[PET-OMat-S (machine-learned potential)] RhCu3Al3 in No. 160: Voigt–Reuss–Hill shear modulus = 46.94 GPa, E_VRH = 124.7 GPa, c11 = 179.7 GPa, c12 = 94.04 GPa, c13 = 73.57 GPa, c33 = 251.7 GPa
[r²SCAN] Mg3MoO6 in R3: Voigt–Reuss–Hill shear modulus = 82.20 GPa, E_VRH = 209.8 GPa, c11 = 287.1 GPa, c12 = 114.4 GPa, c13 = 84.84 GPa
[r²SCAN+D3(BJ)] carbon diselenide in No. 136: Voigt–Reuss–Hill shear modulus = 2.11 GPa, E_VRH = 5.58 GPa, c11 = 6.29 GPa, c12 = 3.93 GPa, c13 = 5.50 GPa
[PET-OMat-S (machine-learned potential)] Ba2ZnPBi in No. 36: Voigt–Reuss–Hill shear modulus = 17.66 GPa, E_VRH = 44.78 GPa, Poisson's ratio (Voigt–Reuss–Hill average) = 0.268, longitudinal sound velocity vl (polycrystalline) = 3.127 km/s, aggregate shear-wave velocity VS = 1.760 km/s, Debye temperature from elastic constants = 180.3 K
[PET-OMat-S (machine-learned potential)] CaFeAuSi2 in No. 119 (remark: not the ground state): Voigt–Reuss–Hill shear modulus = 49.71 GPa, E_VRH = 125.5 GPa, c11 = 154.6 GPa, c12 = 33.03 GPa, c13 = 63.79 GPa, c33 = 171.2 GPa
[rVV10] C7H8N4Se in No. 4: Voigt–Reuss–Hill shear modulus = 5.46 GPa, E_VRH = 14.39 GPa, Poisson's ratio (Voigt–Reuss–Hill average) = 0.318
[SevenNet-0 (machine-learned potential)] PbSi6C3Ge4 in No. 8: Voigt–Reuss–Hill shear modulus = 20.24 GPa, E_VRH = 54.98 GPa, Poisson's ratio (Voigt–Reuss–Hill average) = 0.358, longitudinal sound velocity vl (polycrystalline) = 4.286 km/s, aggregate shear-wave velocity VS = 2.015 km/s, Debye temperature from elastic constants = 264.1 K
[GGA-PBEsol] LuAgOSe in No. 129: Voigt–Reuss–Hill shear modulus = 38.25 GPa, E_VRH = 100.5 GPa, c11 = 164.9 GPa, c12 = 81.59 GPa, c13 = 55.67 GPa
[BEEF-vdW] LuCuO2 in No. 194: Voigt–Reuss–Hill shear modulus = 38.10 GPa, E_VRH = 103.0 GPa, c11 = 178.7 GPa, c12 = 55.84 GPa, c13 = 82.92 GPa
[MACE-MPA-0 (machine-learned potential)] CuCdGe2As4 in No. 82: Voigt–Reuss–Hill shear modulus = 20.65 GPa, E_VRH = 55.30 GPa, c11 = 76.24 GPa, c12 = 52.44 GPa, c13 = 47.03 GPa, c33 = 70.90 GPa
[GGA-PBEsol] CaAgTeF in No. 129: Voigt–Reuss–Hill shear modulus = 26.21 GPa, E_VRH = 68.69 GPa, c11 = 101.8 GPa, c12 = 42.04 GPa, c13 = 45.60 GPa
[PET-OMat-S (machine-learned potential)] Cu6AlGe in No. 123: Voigt–Reuss–Hill shear modulus = 37.64 GPa, E_VRH = 102.6 GPa, c11 = 149.1 GPa, c12 = 114.9 GPa, c13 = 110.5 GPa, c33 = 150.9 GPa
[GFN1-xTB (tight binding)] Ga4As3Bi in No. 215: Voigt–Reuss–Hill shear modulus = 21.14 GPa, E_VRH = 55.35 GPa, c11 = 69.52 GPa, c12 = 37.58 GPa, c44 = 25.52 GPa, Poisson's ratio (Voigt–Reuss–Hill average) = 0.309
[SevenNet-0+D3(BJ) (machine-learned potential)] potassium zinc chloride in No. 12: Voigt–Reuss–Hill shear modulus = 9.59 GPa, E_VRH = 25.07 GPa, Poisson's ratio (Voigt–Reuss–Hill average) = 0.307, longitudinal sound velocity vl (polycrystalline) = 3.554 km/s, aggregate shear-wave velocity VS = 1.876 km/s, Debye temperature from elastic constants = 214.0 K
[SevenNet-l3i5 (machine-learned potential)] K6AsBi in P-6m2: Voigt–Reuss–Hill shear modulus = 4.44 GPa, E_VRH = 11.80 GPa, c11 = 19.59 GPa, c12 = 14.51 GPa, c13 = 2.83 GPa, c33 = 24.29 GPa
[MACE-MPA-0 (machine-learned potential)] ScTi3Co8 in No. 160: Voigt–Reuss–Hill shear modulus = 60.11 GPa, E_VRH = 161.7 GPa, c11 = 261.9 GPa, c12 = 135.9 GPa, c13 = 123.9 GPa, c33 = 271.6 GPa
[PET-OMat-S (machine-learned potential)] Ni5PdIn9 in No. 157: Voigt–Reuss–Hill shear modulus = 42.65 GPa, E_VRH = 110.6 GPa, c11 = 135.8 GPa, c12 = 66.63 GPa, c13 = 57.43 GPa, c33 = 185.0 GPa
[PET-OMat-S (machine-learned potential)] Y2Hf3N4 in No. 164: Voigt–Reuss–Hill shear modulus = 113.3 GPa, E_VRH = 280.3 GPa, c11 = 348.8 GPa, c12 = 89.46 GPa, c13 = 95.40 GPa, c33 = 342.4 GPa
[GGA-PBEsol] ordered In0.75Ga0.25P in No. 121: Voigt–Reuss–Hill shear modulus = 36.30 GPa, E_VRH = 92.96 GPa, c11 = 102.7 GPa, c12 = 54.45 GPa, c13 = 54.63 GPa
[SevenNet-0+D3(BJ) (machine-learned potential)] ordered InAs0.2Sb0.8 in No. 82: Voigt–Reuss–Hill shear modulus = 11.46 GPa, E_VRH = 31.57 GPa, c11 = 56.18 GPa, c12 = 35.05 GPa, c13 = 36.96 GPa, c33 = 55.16 GPa
[MACE-MPA-0 (machine-learned potential)] K2MoF6 in No. 164: Voigt–Reuss–Hill shear modulus = 6.81 GPa, E_VRH = 17.74 GPa, c11 = 40.91 GPa, c12 = 11.26 GPa, c13 = 6.00 GPa, c33 = 17.94 GPa
[EAM (force field)] Fe5Ni6Al in No. 71: Voigt–Reuss–Hill shear modulus = 46.31 GPa, E_VRH = 122.9 GPa, Poisson's ratio (Voigt–Reuss–Hill average) = 0.327, longitudinal sound velocity vl (polycrystalline) = 4.801 km/s, aggregate shear-wave velocity VS = 2.434 km/s, Debye temperature from elastic constants = 358.3 K
[r²SCAN] Fr2HfH6 in No. 164: Voigt–Reuss–Hill shear modulus = 8.60 GPa, E_VRH = 21.26 GPa, c11 = 29.96 GPa, c12 = 10.23 GPa, c13 = 7.34 GPa
[SevenNet-l3i5 (machine-learned potential)] Ba2ScSe4 in No. 139: Voigt–Reuss–Hill shear modulus = 11.48 GPa, E_VRH = 31.25 GPa, c11 = 69.72 GPa, c12 = 17.13 GPa, c13 = 23.59 GPa, c33 = 70.07 GPa